* 3C-SiC (F-43m), Ti on C's site, charge +2, Ti relaxed off the site, like an interstitial beside a vacancy, no free-carrier scattering: r2SCAN + T-matrix and Boltzmann transport (remark: this method missed its lab check on dopants that give free carriers; the defect's scattering is probably a little low; may not be converged in the phonon mesh; rough, as it's largely extrapolated to long waves) lattice thermal conductivity at 300 K (1e21 defects/cm³) 77.6 W/(m K)
* gas-phase dissociative electron attachment e⁻ + GeCl(OMe) → GeCl⁻ + OCH3: CCSD(T)//ωB97X-D3(BJ) (remark: not checked against measurements) thermochemical threshold energy at 0 K 2.70 eV
* clean (110) surface of tungsten, reaction HfCp(NMe2)3 → Hf(C5H5)(NMe2)2* + NMe2* (HfCp(NMe2)3 = (cyclopentadienyl)tris(dimethylamido)hafnium) at a full inhibitor layer of trimethylamine (bound by NMe3 → C3H8N* + ½ H2; 3.4 per nm²), 1.48 nm² surface unit cell, gas-phase pressure of 10 Pa: transition-state theory on optB88-vdW//r2SCAN+rVV10 (remark: not checked against measurements; from a constrained structure, not a true saddle; with estimated vibrations) log10 of the rate constant of the reaction from the adsorbed state in s⁻¹ (250 °C) -29.6
* orthorhombic HfO2 (space group Pbca, antipolar), coherent with the (001) plane of the polar phase at -2% biaxial strain, in its own most stable orientation: GGA-PBEsol (remark: not checked against measurements) energy relative to the polar Pca21 film -46.1 meV per formula unit
* a free-standing (001) film of 8 cation layers cut from polar orthorhombic (Pca21) Hf0.5Zr0.5O2, polar axis c, Hf and Zr in alternate planes, bare, faces named by its polarization as cut: LDA on r2SCAN+rVV10 geometries (remark: not checked against measurements) energy of the crystal that it was cut from relative to the bulk monoclinic (P21/c) phase 43.9 meV per cation
* migration of CH3CH(CH2)CH3 from adsorbed Al(CH3CH(CH2)CH3)(acac) onto the Al/Ni-terminated NiAl(110) surface to leave adsorbed Al(acac), acac: acetylacetonate: rev-vdW-DF2 (remark: this method missed its lab check) activation barrier from the adsorbed reactant 0.94 eV
* CH3CH2CH2CH3 adsorbed on Ru(10-11): detailed balance with unit sticking on rev-vdW-DF2 (remark: this method missed its lab check on binding energies) log10 of the desorption rate constant in s⁻¹ (200 °C) 9.7, log10 of the desorption rate constant in s⁻¹ (300 °C) 10.7, log10 of the desorption rate constant in s⁻¹ (400 °C) 11.4
* F-substituted β-Si3N4(0001) (rearranged, initially clean, 1.3 N replaced per nm², 3 F per replaced N), cell area 1.50 nm²: r2SCAN+rVV10 (remark: a rebuilt layer, which a real surface needn't reach) mean Bader charge (added F bonded to 1 Si) -0.87 e, mean F-Si bond length (added F bonded to 1 Si) 1.573 Å
* aqueous oxidation of the Si-Si bond of SiH3-SiH3 (a cluster model of silicon) by HO2⁻, 3 more waters included explicitly, 1 mol dm⁻³ etchant, oxidation proceeds stepwise: ωB97M-V/SMD//B3LYP-D4 (remark: this method missed its lab check) electronic energy of the reactant complex relative to the separated reactants -23.9 kJ/mol, electronic energy of the first transition state relative to the separated reactants (Si-O forms) -23.5 kJ/mol, electronic energy of the intermediate relative to the separated reactants (with the bond whole) -31.6 kJ/mol, electronic energy of the second transition state relative to the separated reactants (Si-O forms, Si-Si breaks and O-O breaks) 5.1 kJ/mol, electronic energy of the product complex relative to the separated reactants -555.8 kJ/mol
* Al(N(CH3)3) adsorbed on Al-terminated Al3Ta(110): rev-vdW-DF2 shortest bond from adsorbate Al to surface Al 2.70 Å, Al-N bond length within the adsorbate 2.25 Å, C-N bond length within the adsorbate 1.48 Å
* gas-phase ion-pair dissociation e⁻ + MnO2Cl → MnOCl⁺ (rearranged) + O⁻ + e⁻: PBE0-D3(BJ)//ωB97X-D3(BJ) (remark: not checked against measurements; a ground state's spin is unsure) thermochemical threshold energy at 0 K 11.88 eV
* gaseous ZnC11H23NO, the monomer of Zn2(C9H18NO)2(Et)2 (C9H18NO has SMILES CC1(C)CCCC(C)(C)N1[O-]), from the crystal with space group C2/c, 2 formula units per primitive cell: rev-vdW-DF2 dipole moment 1.46 D